DFT results

Calculations on the reaction CH2CCHNCH* → CH2CCHN* + CH* on Al/Cu-terminated θ-CuAl2(101) with r²SCAN+rVV10//rev-vdW-DF2 (remark: the same calculation in rev-vdW-DF2 missed its lab check; the surface itself rearranges) yield an activation barrier from the adsorbed reactant of 1.28 eV.

With HISS, we obtain for substitutional rhenium on the titanium site in antiferrodistortive STO (net magnetization 0 μB (q = +3), 1 μB (q = +2)) (remark: depends on the cell's size; may include a distortion of the host itself; this method missed its lab check) a transition level above valence band (+3/+2) of 2.26 eV and a transition level below conduction band (+3/+2) of 1.80 eV.